formula & symmetry & functional & result \\
\hline
Sn3GeTe4 & P4/mmm & r2SCAN+rVV10 & ε2^inter(3 eV) 13; ε2^inter(5 eV) 1.8 \\
copper cobalt telluride CuCo5Te8 & #216 & HSE06 & calculated energy gap 0.00 eV \\